{"formula": "β-distrontium silicate", "sg": "#14", "xc": "an optimally tuned hybrid (PBE-based, with a spin-orbit correction)", "calculated energy difference ΔEg between the smallest direct and fundamental band gaps using the optimally tuned (OT) hybrid [eV]": 0.03}
{"formula": "S3SeSr4", "sg": "#12", "xc": "an optimally tuned hybrid (PBE-based, with a spin-orbit correction)", "calculated energy difference ΔEg between the smallest direct and fundamental band gaps using the optimally tuned (OT) hybrid [eV]": 0.41}
{"formula": "RbEr2CuS4", "sg": "Cmcm", "xc": "an optimally tuned hybrid (PBE-based)", "remark": "4f levels left out", "calculated energy difference ΔEg between the smallest direct and fundamental band gaps using the optimally tuned (OT) hybrid [eV]": 0.17, "optimally tuned short-range exact-exchange fraction [%]": 34.1, "Wannier function spread (tuning orbital) [Å²]": 2.26}
{"formula": "O6Sr4Zr", "sg": "#167", "xc": "an optimally tuned hybrid (PBE-based, with a spin-orbit correction)", "calculated energy difference ΔEg between the smallest direct and fundamental band gaps using the optimally tuned (OT) hybrid [eV]": 0.05}
{"formula": "hexagonal diyttrium dioxide sulfide", "xc": "an optimally tuned hybrid (PBE-based, with a spin-orbit correction)", "calculated energy difference ΔEg between the smallest direct and fundamental band gaps using the optimally tuned (OT) hybrid [eV]": 0.21}
{"formula": "Ba3Lu4O9", "sg": "R3", "xc": "an optimally tuned hybrid (PBE-based, with a spin-orbit correction)", "calculated energy difference ΔEg between the smallest direct and fundamental band gaps using the optimally tuned (OT) hybrid [eV]": 0.00}
{"formula": "Cd2Ta2O7", "sg": "Fd-3m", "xc": "an optimally tuned hybrid (PBE-based, with a spin-orbit correction)", "calculated energy difference ΔEg between the smallest direct and fundamental band gaps using the optimally tuned (OT) hybrid [eV]": 0.44}
{"formula": "ZnBeSe2", "sg": "I-42d", "xc": "an optimally tuned hybrid (PBE-based, with a spin-orbit correction)", "calculated energy difference ΔEg between the smallest direct and fundamental band gaps using the optimally tuned (OT) hybrid [eV]": 0.00}